Simulation summary

[r²SCAN] GaIn2AsSb2 in Imm2, under biaxial strain of +3.6% in the (010) plane, other dimensions fixed: mean NN distance = 2.686 Å, minimum first-shell coordination distance d_min of In = 2.697 Å, first-shell In bond distance (max.) = 2.886 Å